Computed values

Ni2Sc3Si3 (Cmcm), (100)-oriented surface, Ni2Sc3Si3 termination above Ni2Sc3Si3
functional: r2SCAN
mean of the two principal surface stresses (tension positive): 1.6 N/m

ReEuBa2O6 (Fm-3m), (100)-oriented surface, half a layer of Ba termination above O
functional: r2SCAN
mean of the two principal surface stresses (tension positive): -1.2 N/m

chromium diphosphide (C2/m), (001)-oriented surface, P termination above Cr
functional: r2SCAN
mean of the two principal surface stresses (tension positive): 2.3 N/m

ErZrSb (I4/mmm), (101) surface, ending in half a plane of Zr over Er
functional: r2SCAN
mean of the two principal surface stresses (tension positive): 1.0 N/m

NiTmB4 (Pbam), (100)-oriented surface, B (out of TmNiB2) termination above B, TmNiB (out of TmNiB2) and B
functional: r2SCAN
mean of the two principal surface stresses (tension positive): 0.7 N/m

V3GeC (Cmcm), (010) surface, ending in Ge over 2 V
functional: r2SCAN
mean of the two principal surface stresses (tension positive): 1.1 N/m

Sr3CoC3N3 (P63/m), (11-20)-oriented surface, N (out of SrN) termination above Sr (out of SrN), N (out of SrN), C, Sr (out of SrN) and SrCN
functional: r2SCAN
mean of the two principal surface stresses (tension positive): 0.8 N/m

Ba10Cu5O17 (P-1), (010) surface, ending in half a plane of Cu over O, Ba and O
functional: r2SCAN
mean of the two principal surface stresses (tension positive): 0.3 N/m

AlCoCe (C2/m), (100)-oriented surface, Al termination above Ce
functional: r2SCAN
mean of the two principal surface stresses (tension positive): 1.5 N/m

AuPd2Ca5 (I4/mcm), (101)-oriented surface, half a layer of Ca termination above Ca and Pd
functional: r2SCAN
mean of the two principal surface stresses (tension positive): 0.8 N/m

SnY2Se4 (C2/m), (100)-oriented surface, half a layer of Sn termination above Se
functional: r²SCAN+rVV10
mean of the two principal surface stresses (tension positive): 0.1 N/m

BaSbO2Cl (Cmcm), (110)-oriented surface, Ba termination above Cl
functional: r2SCAN
mean of the two principal surface stresses (tension positive): -0.3 N/m